Computed values

Q: What does DFT-PBE give for the chalcopyrite magnesium silicon phosphide (110) surface (16.2-Å-thick slab)?
A: The electron affinity is 4.27 eV.

Task: estimate the MACE-MPA-0 (machine-learned potential) result for ScInGaAlS6 (space group R3).
Answer: formation energy -0.94 eV/atom

Q: What does DFT (LDA) give for δ-titanium mononitride?
A: The density of states within about 0.2 eV of the Fermi level is 0.393 states/eV per atom and the mean Fermi velocity is 7.463 10⁵ m/s.

Q: What does DFT-PBE give for Ti3Co3SiGe2 (space group P-6)?
A: The volume is 13.5 Å³/atom.

Task: estimate the PET-OMat-S (machine-learned potential) result for the HfNi4As2 (001) surface (space group P42/mnm) (3.8-Å-thick slab).
Answer: surface energy 1.33 J/m2

Q: What does DFT-PBEsol give for the alpha-tin (001) surface (space group Fd-3m) (H-passivated thin film, t = 9.8 Å)?
A: The ionization energy is 4.78 eV.

Task: estimate the DFT-r2SCAN result for the (100) face of barium monosilicide (BaSi) (space group Cmcm) (7.4-Å-thick slab).
Answer: work function 3.14 eV

Q: What does MS2 give for the (100) face of lutetium nickel borocarbide (LuNi2B2C) (space group I4/mmm) (3.4-Å-thick slab) (remark: doubtful: it includes the strain energy of another functional's geometry)?
A: The surface energy is 2.48 J/m2.

Q: What does PW91 give for the RuCuAl (110) surface (space group F-43m) (7.9-Å-thick slab) (remark: doubtful: it includes the strain energy of another functional's geometry)?
A: The surface energy is 1.35 J/m2.

Task: estimate the DFT-HSE06 result for the In2GaPAs2 (11-20) surface (space group P3m1) (4.2-Å-thick slab).
Answer: calculated smallest direct gap 2.496 eV

Q: What does PET-MAD-S 1.6 (machine-learned potential) give for InSn (space group Pm-3m)?
A: The energy of mixing from In and Sn in the Im-3m structure is 5.614 meV/atom.

Q: What does MACE-MPA-0+D3(BJ) (machine-learned potential) give for the (100) surface of orthorhombic ZnGeN2 (space group Pna21) (5.5 Å film)?
A: The surface energy is 1.79 J/m2.

Q: What does DFT (LDA) give for the Ga3PAsSb (100) surface (space group Imm2) (4.0-Å-thick slab)?
A: The mean distance to the nearest neighbour is 2.359 Å, the distance between the film's outermost nuclei is 4.232 Å and the shortest distance between two atoms is 2.259 Å.

Task: estimate the MACE-MPA-0+D3(BJ) (machine-learned potential) result for WMoS4 (space group P-6m2).
Answer: volume 17.9 Å³/atom

Task: estimate the DFT-PBEsol result for the fct iron platinum (101) surface (4.4-Å-thick slab).
Answer: net magnetic moment 1.81 μB/atom

Task: estimate the PET-OMat-S (machine-learned potential) result for a neutral In-on-P antisite (next to 3 Ga and 1 In) in InGaAl2P4 (space group P3m1) (32-atom cell, from the pure elements).
Answer: formation energy 2.54 eV

Q: What does DFT-r2SCAN give for ZnGeHf2O6 (space group R3) (remark: doubtful: it includes the strain energy of another functional's geometry)?
A: The formation energy is -2.74 eV/atom.

Q: What does BLYP give for the WAl4 (110) surface (space group I4/m) (4.6-Å-thick slab)?
A: The density of states within about 0.2 eV of the Fermi level is 0.811 states/eV per atom.

Task: estimate the GFN1-xTB (tight binding) result for silicon carbide (SiC) (space group Pm).
Answer: density of states within about 0.4 eV of the Fermi level 0.103 states/eV per atom

Q: What does DFT-PBEsol give for scandium aluminate (ScAlO3) (space group R32)?
A: The calculated band gap is 4.34 eV.

Task: estimate the DFT-PBEsol result for hafnium incorporated on the titanium sublattice (Hf_Ti) in Ba2ZrTiO6 (space group P4mm) (1 in every 4 substituted).
Answer: lattice constant a 5.792 Å, lattice constant c 4.161 Å, mean distance from the doped site to its 5 nearest neighbours 2.051 Å and change in volume per atom 1.083 %

Task: estimate the optB88-vdW result for Cs2TiBrI2Cl3 (space group Cm).
Answer: formation energy -1.94 eV/atom

Task: estimate the DFT-r2SCAN result for PdNiSi2 (space group Pmn21).
Answer: lattice constant a 3.386 Å, lattice constant b 5.387 Å, lattice constant c 5.890 Å, density 6.839 g/cm³, mean distance to the nearest neighbour 2.339 Å and shortest distance between two atoms 2.337 Å

Task: estimate the DFT-PBEsol result for the Mo2AsP (100) surface (space group Pmn21) (9.8-Å-thick slab).
Answer: mean distance to the nearest neighbour 2.421 Å, distance between the film's outermost nuclei 8.415 Å and shortest distance between two atoms 2.310 Å